a-HfO2 with an OH site density of 6.7 sites/nm², reaction O-H* + GaCl3 → O-GaCl2* + HCl at a full inhibitor layer of aniline (bound by aniline + OH* → C6H6N* + H2O; 4.2 per nm²), simulation cell cross-section 1.19 nm²; r²SCAN+rVV10 (remark: not checked against measurements; one patch of a glass that a learned potential made); E_TS relative to the separated reactants: 0.39 eV; energy barrier with respect to the adsorbed state: 1.53 eV; transition-state energy difference between the inhibited and uninhibited surfaces (inhibited − uninhibited, each at its best site): 1.60 eV; reaction energy from the separated reactants to the adsorbed products: 0.31 eV; ΔE, separated reactants → separated products: -0.23 eV
bare Ru(0001) surface, RuO4 adsorbed on a full inhibitor layer of butanoic acid (bound by nPrCOOH → C4H7O2* + ½ H2; 6.3 per nm²), A = 1.57 nm², P = 10 Pa; transition-state theory on optB88-vdW//r²SCAN+rVV10 (remark: not checked against measurements; it binds more strongly between the inhibitors; the adsorbed precursor is ionized, so this holds only at about one per cell; with estimated vibrations); log10 of the equilibrium fractional coverage by the intact molecule at 250 °C, ignoring reactions: -3.9
TiN(111) capped by 1 ML O in the next-layer N positions, with one in three O bearing H, reaction C6H11O* + H* → C6H12O at a full inhibitor layer of 3-hexyne (bound by hexyne + H* → C6H11*; 3.1 per nm²), simulation cell cross-section 1.62 nm²; transition-state theory on r²SCAN+rVV10 (remark: this method missed its lab check on layers' densities and losses); forward Arrhenius activation energy at 250 °C: 1.72 eV; log10 of the forward pre-exponential factor (in s⁻¹) at 250 °C: 13.1; log10 k_fwd (k_fwd in s⁻¹) at 250 °C: -3.4; log10 of the backward rate constant (s⁻¹) at 250 °C: 11.8; k_B T² d ln k_des/dT for the gaseous product at 250 °C: 0.81 eV; log10 of the pre-exponential factor for product desorption in s⁻¹ at 250 °C: 18.7
1 ML H(fcc)/Co(0001), tricarbonyl(trimethylenemethane)ruthenium adsorbed, simulation cell cross-section 0.84 nm²; r²SCAN+rVV10; shift in the slab cell's dipole moment caused by adsorption (positive end towards vacuum counted as positive): 0.09 e Å; Δφ on adsorption: -0.19 eV; shift in the adsorption energy due to zero-point vibrations: 0.00 eV; ΔS_ads (harmonic, 250 °C, 1 bar): -169 J/(mol K)
a-Al2O3 surface covered with fluorine at 7.2 atoms/nm², reaction HfCl4 → HfCl3* + Cl* at a full inhibitor layer of (dimethylamino)trimethylsilane (bound by SiMe3(NMe2) → SiMe3(NMe2)*; 0.9 per nm²), A = 1.11 nm², P = 10 Pa; transition-state theory on r²SCAN+rVV10 (remark: not checked against measurements; from a constrained structure, not a true saddle; one patch of a glass that a learned potential made; the product can fall back, so it assumes a further step that takes 1 s; the slab has a lower form; with estimated vibrations); common logarithm of the net per-site reaction rate in s⁻¹ at 150 °C, competition from other reactions ignored: -1.2; common logarithm of the net per-site reaction rate in s⁻¹ at 250 °C, competition from other reactions ignored: -1.6; common logarithm of the net per-site reaction rate in s⁻¹ at 350 °C, competition from other reactions ignored: -3.5
a-SiO2 with an OH site density of 4.1 sites/nm², HfCl4 adsorbed on a full inhibitor layer of (tert-butyl)(dimethylamino)dimethylsilane (bound by SiMe2(tBu)(NMe2) + H* → SiC6H15* + C2H7N; 2.1 per nm²), less one molecule per cell,, simulation cell cross-section 1.45 nm²; transition-state theory on HSE06-D3(BJ)//r²SCAN+rVV10 (remark: not checked against measurements; one patch of a glass that a learned potential made; the slab has a lower form; with estimated vibrations); Arrhenius parameter E_a of molecular desorption at 250 °C: 1.25 eV; log10 of the molecular desorption rate constant in s⁻¹ at 150 °C: 3.1; log10 of the molecular desorption rate constant in s⁻¹ at 250 °C: 6.0; log10 of the molecular desorption rate constant in s⁻¹ at 350 °C: 7.9
bare W(110) surface, MoO2Cl2 adsorbed on a full inhibitor layer of butanethiol (bound by BuSH → C4H9S* + ½ H2; 6.1 per nm²), simulation cell cross-section 1.48 nm²; transition-state theory on r²SCAN+rVV10 (remark: not checked against measurements; it binds more strongly between the inhibitors; rates may be too high at low temperature; the adsorbed precursor is ionized, so this holds only at about one per cell; with estimated vibrations); Arrhenius parameter E_a of molecular desorption at 400 °C: 0.60 eV; log10 of the prefactor of molecular desorption in s⁻¹ at 400 °C: 16.4; log10 of the molecular desorption rate constant in s⁻¹ at 250 °C: 10.6; log10 of the molecular desorption rate constant in s⁻¹ at 400 °C: 11.9; log10 of the molecular desorption rate constant in s⁻¹ at 550 °C: 12.7
bare Cu(111) surface, reaction [C4H7O2]* + HfCp(NMe2)3 → NMe2* + [C4H7O2]Hf(C5H5)(NMe2)2* (HfCp(NMe2)3 = (cyclopentadienyl)tris(dimethylamido)hafnium) at a full inhibitor layer of butanoic acid (bound by nPrCOOH → C4H7O2* + ½ H2; 6.1 per nm²), A = 1.48 nm², P = 10 Pa; transition-state theory on r²SCAN+rVV10 (remark: not checked against measurements; a surface atom is drawn up, over an unknown barrier; from a constrained structure, not a true saddle; with estimated vibrations); log10 of the attempt frequency for reaction from the adsorbed state in s⁻¹ at 250 °C: 12.7; decadic logarithm of the rate coefficient in s⁻¹ for reaction out of the adsorbed state at 250 °C: -43.7
amorphous Si3N4 with 4.3×10¹⁴ cm⁻² NH2 and 4.3×10¹⁴ cm⁻² NH, tris(acetylacetonato)rhodium adsorbed, simulation cell cross-section 2.33 nm²; r²SCAN+rVV10 (remark: one patch of a glass that a learned potential made; the slab has a lower form); minimum O(molecule)–H(surface) distance: 2.22 angstrom; total Bader charge of the adsorbed molecule: -0.02 e
Cu2O(100) with 5.6 bridging OH per nm² (a model of copper's native oxide), carrying the product of O-H* + Mo(NMe2)4 → O-Mo(NMe2)3* + HNMe2, reaction Mo(NMe2)3* + H2 → MoH(NMe2)2* + HNMe2, simulation cell cross-section 1.43 nm²; optB88-vdW//r²SCAN+rVV10 (remark: not checked against measurements; its electronic state is in doubt); energy barrier with respect to the adsorbed state: 1.10 eV; E_TS relative to the separated reactants: 1.06 eV
amorphous MoO3, OH coverage 4.1 nm⁻² (native MoOx model), reaction O-H* + Ru(tmm)(CO)3 → O-Ru(CO)3(tmm·H)* (Ru(tmm)(CO)3 = tricarbonyl(trimethylenemethane)ruthenium) at a full inhibitor layer of bis(dimethylamino)dimethylsilane (bound by SiMe2(NMe2)2 + H* → SiC4H12N* + C2H7N; 2.0 per nm²), A = 1.46 nm², P = 10 Pa; transition-state theory on r²SCAN+rVV10 (remark: not checked against measurements; a structure isn't fully relaxed; from a constrained structure, not a true saddle; one patch of a glass that a learned potential made; the product can fall back, so it assumes a further step that takes 1 s; with estimated vibrations); common logarithm of the net per-site reaction rate in s⁻¹ at 150 °C, competition from other reactions ignored: -13.6; common logarithm of the net per-site reaction rate in s⁻¹ at 250 °C, competition from other reactions ignored: -13.6; common logarithm of the net per-site reaction rate in s⁻¹ at 350 °C, competition from other reactions ignored: -13.5